According to PBEsol, GaAlNP (P3m1) has an incompressibility of 110 GPa.
According to GFN1-xTB (tight binding), Ga4SbAs2P (P-42m) has an incompressibility of 59 GPa.